First-principles data

Calculations on [Co(H₂NSO₃)(H₂O)₅]⁺(aq) (octahedral, quartet, ligand bound by 1 amide N; ligand, in any protonation state: sulfamate) with ωB97M-V/SMD//B3LYP-D4 with no outer waters yield a Wiberg bond order from Co to the ligand's amide N of 0.17, a lowest Wiberg bond order from Co to water of 0.16 and a highest Wiberg bond order from Co to water of 0.17. With rev-vdW-DF2, we obtain for Ni(CH3C(O)CHC(CH2)O) adsorbed on Ni/Si-terminated NiSi(010) (axes b < a < c) a net Bader charge on the adsorbate of -1.77 e, a work function change on adsorption (one adsorbate per 1.16 nm²) of -0.75 eV and a highest harmonic wavenumber of the adsorbate of 3059 cm-1. Calculations on carbon–nitrogen-vacancy complex, with carbon on the boron sublattice, in a free-standing hexagonal BN monolayer with HSE06 (remark: an unsure charge correction; such values missed their lab check) yield a transition level above valence band (-1/-2) of 6.18 eV and a transition level relative to the vacuum level (-1/-2) of -0.39 eV. With r²SCAN on r²SCAN+rVV10 geometries, we obtain for an N atom (bonded to 2 C and Si) of gaseous (dimethylamino)trimethylsilane (SiMe3(NMe2)) (isolated molecule) a Bader charge of N (ground state) of -1.53 e and a Bader charge of N (with the core hole, counting its charge) of -1.32 e. Calculations on interstitial H in amorphous In-Ga-Zn oxide (In:Ga:Zn = 3:1:1) (168-atom sample no. 1, Fermi level at the conduction band minimum, against ½H2) with HSE06 (relaxed in HSE06) (remark: a learned potential made the glass; not checked against measurements; includes a lasting rearrangement of the glass) yield a formation energy at the most stable site (charge -1, as a hydroxyl beside two trapped electrons) of 0.01 eV. With r²SCAN+rVV10, we obtain for the band of the antisymmetric N-H stretch of weakly hydrogen-bonded NH2 bonded to Si (3 modes per cell) at the reacting site before the step N-H* + Si(nPr)Cl3 → N-Si(nPr)Cl2* + HCl on β-Si₃N₄(0001) surface terminated with 6.0 NH₂ and 6.0 NH per nm² (1.5 nm² cell) (remark: such values missed their lab check in r2SCAN+rVV10; rough for a hydrogen-bonded group) an anharmonic wavenumber (Morse estimate) of 3441 cm-1. With r²SCAN+rVV10, we obtain for ilmenite-structured GdScO₃ (stress-free) (remark: not checked against measurements; the ilmenite-type cell's phonons weren't tested) an energy relative to the perovskite phase of 404.4 meV per formula unit. With a collision-limit estimate on r²SCAN-D4//PBE0-D3(BJ), we obtain for the gas-phase reaction SiH3(NiPr2) → SiH2(NiPr2) + H (remark: not checked against measurements) a log10 of an upper bound on the high-pressure rate constant in s⁻¹ (200 °C) of -22.1, a log10 of an upper bound on the high-pressure rate constant in s⁻¹ (300 °C) of -15.3 and a log10 of an upper bound on the high-pressure rate constant in s⁻¹ (400 °C) of -10.5. With ωB97X-D3(BJ), we obtain for gaseous HOCH2CH2OH (name: ethylene glycol) a least positive Hirshfeld charge on one OH group of -0.08 e, a most positive Hirshfeld charge on one OH group of -0.06 e, a least positive Hirshfeld charge on one CH2 group of 0.06 e and a most positive Hirshfeld charge on one CH2 group of 0.08 e. With r²SCAN+rVV10, we obtain for antipolar o-HfO₂ (Pbca) doped with 3.12 cat.% Al and with F on 1.56% of the anion sites (stress-free, one quasi-random Hf31AlO63F cell) a volume per cation site of 32.74 Å³. Calculations on an isolated neutral Be–Ne atom pair (lowest electronic state found, positive if the Ne end is positive) with scalar-relativistic r²SCAN yield a dipole moment (0.05 Å apart) of 0.12 D, a dipole moment (0.07 Å apart) of -0.93 D, a dipole moment (0.1 Å apart) of -1.72 D, a dipole moment (0.125 Å apart) of -2.35 D, a dipole moment (0.15 Å apart) of -2.88 D and a dipole moment (0.2 Å apart) of -0.78 D. Calculations on the etch step (*O)2SiF2 + HCl(g) → (*O)SiClF2 + *OH (HCl breaking the Si-O back bond; once the site has reacted with 1 HF) on α-cristobalite SiO2(101) with 4.9 F per nm² (1.63 nm² cell) with r²SCAN+rVV10 (remark: charges from the smooth valence density) yield a Bader charge of the reacting Si atom at the transition state of 3.23 e, a Bader charge of the reacting O atom at the transition state of -1.54 e, a Bader charge of the reacting Cl atom at the transition state of -0.62 e and a Bader charge of the reacting H atom at the transition state of 0.58 e. Calculations on a free-standing (001) film of 6 cation layers cut from brookite (Pbca) TiO2 (indexed on a 9.2 × 5.4 × 5.1 Å cell, with 7 H2O taken up on each face per 50 Å² cell) with r²SCAN+rVV10 (remark: not checked against measurements; some molecules are loosely bound and turn easily; sensitive to the arrangement of H; the k-mesh can miss a band edge) yield an ionisation energy (mean of both faces) of 6.92 eV, an electron affinity (mean of both faces) of 4.12 eV and a calculated band gap (counting any surface states) of 2.80 eV. With rev-vdW-DF2, we obtain for MoO₂Br₂ adsorbed on Mo(110) with an H precoverage of 5.3 nm⁻² (1.12 nm² cell) (remark: it may split as it lands) a net Bader charge on the adsorbate of -2.26 e, a work function change on adsorption of -0.31 eV and a highest harmonic wavenumber of the adsorbate of 517 cm-1. With rev-vdW-DF2, we obtain for SiF₄* on the Si-terminated hexagonal MoSi₂(101̄1) surface (remark: this method missed its lab check on binding energies) a harmonic free energy of adsorption at 10 Pa (200 °C) of 0.85 eV, a harmonic free energy of adsorption at 10 Pa (300 °C) of 1.06 eV and a harmonic free energy of adsorption at 10 Pa (400 °C) of 1.27 eV. With GGA-PBEsol, we obtain for O diffusion along the coincidence interface of Cu(111) with Ti-terminated TiN(111) (matched at 4:3 surface cells, rotated by 30°, TiN strained by -2.4% and -2.4%) (remark: the same calculation in r2SCAN missed its lab check; an idealized interface) a segregation energy from its most stable site in bulk Cu (negative if bound) of -3.05 eV. With HSE06, we obtain for interstitial H in amorphous In-Ga-Zn-O with an In:Ga:Zn atomic ratio of 4:1:1 (mean over 3 sites with 2 In + 1 Ga around the hydroxyl's O) (remark: a learned potential made the glass; not checked against measurements) a lowest single-hop barrier (charge +1, the proton moves to another O) of 0.51 eV. With optB88-vdW//r²SCAN+rVV10, we obtain for the reaction [C4H10N]* + Hf(NMe2)4 → NMe2* + [C4H10N]Hf(NMe2)3 (Hf(NMe2)4 = tetrakis(dimethylamido)hafnium) at a full inhibitor layer of butylamine (bound by BuNH2 → C4H10N* + ½ H2; 6.1 per nm²) on clean Cu(111) surface (1.48 nm² cell) (remark: not checked against measurements; a surface atom is drawn up, over an unknown barrier; an inhibitor lifts off the surface, over an unknown barrier; includes a rearrangement of the surface; the top may be a constrained point on the way into the layer) a transition-state energy (relative to the separated reactants) of 2.21 eV. Calculations on a Ti dopant on an Al site (Ti_Al) in CuAu-ordered GaAlAs₂ in P4̄m2 (an ordered alloy) with DD-RSH-CAM (remark: this method missed its lab check) yield a highest stable charge of 1 e and a lowest stable charge of -1 e. Calculations on a Rh substitutional (Rh_Ge) in Ge-I (charge -1, no free-carrier scattering, 1e20 defects/cm³) with r²SCAN + T-matrix and Boltzmann transport (remark: this method missed its lab check on dopants that give free carriers; rough, as its electronic state depends on the k-points) yield a reduction of the lattice thermal conductivity at 300 K of 62 % and an added thermal resistivity at 300 K of 27 m K/kW. With RPBE//rev-vdW-DF2, we obtain for the reaction HCl* → Cl* + H* on Sc/Si-terminated ScSi(010) (axes c < a < b) (remark: probably too high; no saddle, as the path falls straight to the products; a reactant or product has no intact minimum) an energy of the proposed path's top relative to the gas-phase reactant of -0.21 eV. With B2GP-PLYP-D3(BJ)//ωB97X-D3(BJ), we obtain for gaseous HfCp2H (name: bis(cyclopentadienyl)hydridohafnium) (remark: not checked against measurements) a vertical ionization energy of 5.69 eV and an adiabatic ionization energy of 5.64 eV. With RPBE//r²SCAN+rVV10, we obtain for the etch step (*Si)3Si• + Cl2(g) → (*Si)3SiCl + Cl(g) (the dangling bond taking Cl from Cl2) on (111)-oriented silicon in which every top surface atom carries one H atom (1.15 nm² cell) (remark: not checked against measurements; other bonds change too; without the halogen atom's spin-orbit coupling) a reaction energy (from the separated reactants to the separated products) of -1.32 eV and a reaction energy (from the separated reactants to the adsorbed products, before desorption) of -2.46 eV. Calculations on perovskite BaTiO₃:Sn (3 Sn_Ti per 8 f.u.) (one quasi-random cell, stress-free, space group Cm, pseudocubic axes a ≤ b ≤ c, single domain at 0 K and fixed strain) with r²SCAN+rVV10 with PBEsol's Born charges and ε∞ (remark: this method missed its lab check) yield a lowest principal static permittivity of 24.7, a middle principal static permittivity of 29.9 and a highest principal static permittivity of 32.9.